DFT results

With HSE06 on r2SCAN+rVV10 geometries, we obtain for layered hexagonal (held flat) AlN with Sc on 50% of the cation sites, with the dopants filling whole columns along c (stress-free, Al24Sc24N48 cell) (remark: not checked against measurements) an energy relative to the wurtzite-type (B4) structure of 37.3 meV per formula unit. Calculations on the mean spectrum of 32 random O atoms in amorphous indium gallium oxide with an atomic In:Ga ratio of 1:1 (1 eV-broadened spectrum of the pristine material, energy-calibrated to the exp. ZnO peak) with r2SCAN with half a core hole (remark: not checked against measurements; a learned potential made the glass) yield a σ_peak (O K-edge absorption, 1st of 2 peaks) of 0.89 Mb and a cross section at the 2nd of 2 maxima in the O K-edge NEXAFS of 0.93 Mb. With DD-RSH-CAM, we obtain for the W_In defect in cubic AlIn3As4 (space group #215) (alloy with an ordered atomic arrangement) (remark: spin-orbit coupling matters here, and is left out; less sure for a partly filled d or f shell) a trap level E_t − E_v (+1/0) of 1.06 eV and a trap depth E_c − E_t (+1/0) of 0.09 eV. Calculations on gaseous ZrS2 (name: zirconium disulfide) with ωB97X-D3(BJ) yield an ω_harm (mode 1 of 3, numbered by increasing wavenumber) of 153 cm⁻¹, an ω_harm (mode 2 of 3, numbered by increasing wavenumber) of 557 cm⁻¹ and an ω_harm (mode 3 of 3, numbered by increasing wavenumber) of 561 cm⁻¹.